formula	system	functional	remark	ε(+1/0) − E_VBM(β-Ga2O3) [eV]
oxygen vacancy with an added sulfur atom near the interface of amorphous Al2O3 deposited on β-Ga2O3(-201)	distance from interface 1 into the amorphous Al2O3: 1.1 Å	TASK	one site in one model; a metastable level in HSE06; the glass itself may hold the carrier; the same calculation in HSE06 missed its lab check	0.85